Computed values

1. SnGe2Si9 in Cm, Pb-on-Sn substitution, 1 of 4 replaced: WC (remark: doubtful: it includes the strain energy of another functional's geometry) ΔE_sub 0.81 eV
2. SrPtO3 in Cmcm, (110) surface plane, 9.2 Å thick film: r2SCAN mean nearest-neighbour distance 2.056 Å, slab thickness d between the centres of the outermost atoms 8.398 Å, shortest interatomic distance d_min 1.875 Å
3. MgTe2 (magnesium ditelluride) in Pnnm, (010) surface plane, 14.1 Å thick film: HSE06 mean nearest-neighbour distance 2.793 Å, slab thickness d between the centres of the outermost atoms 12.46 Å, shortest interatomic distance d_min 2.738 Å
4. MnAu2Ag in I-4m2: HSE06 net magnetic moment μ 1.15 μ_B/atom